DFT results

With rev-vdW-DF2, we obtain for monoclinic PtS2Te2Zr (Pm) a mean spacing of the layers of 6.169 Å.
With DFT (PBE), we obtain for trigonal AlAs3Ga2 (P3m1) a calculated band gap of 0.52 eV.
With RPBE, we obtain for a (001) thin film of Co (with a thickness of about 9 Å) a density of states within about 0.2 eV of the Fermi level of 1.092 states/eV per atom, a spin polarisation near the Fermi level of -74.27 % and a largest spin moment on one atom of 1.874 μB.
Calculations on a 2D slab of rhombohedral In2SSe (R3m) (1-layer-thick film) with PET-OMat-S (machine-learned potential) (remark: doubtful: it includes the strain energy of another functional's geometry) yield a formation energy of -0.52 eV per atom.
With SevenNet-l3i5 (machine-learned potential), we obtain for monoclinic AlGa2InO6 (Cm) a formation energy of -2.04 eV per atom.
Calculations on orthorhombic C2NiY(010) surface (Amm2) (t_film = 4.5 Å) with DFT (PBEsol) yield a surface energy of 2.36 J/m².
With PBE+D3(BJ), we obtain for a sheet of Mg2SiSe6S (R3) (1 layer) a cleavage energy of 0.33 J/m².
With DFT-LDA, we obtain for tetragonal Al4PdZn (I422) (remark: doubtful: it includes the strain energy of another functional's geometry) a formation energy of -0.31 eV per atom.